formula, space group, theory, result
InZn₇Y₂, "P4̄m2, #115", r²SCAN, dNN(Zn–Zn) 2.37 Å; shortest Zn–In distance 2.63 Å; shortest Y–Zn distance 3.18 Å
BiYO₄, "I4₁/a, #88", r²SCAN, shortest Bi–O distance 2.03 Å; shortest Y–O distance 2.32 Å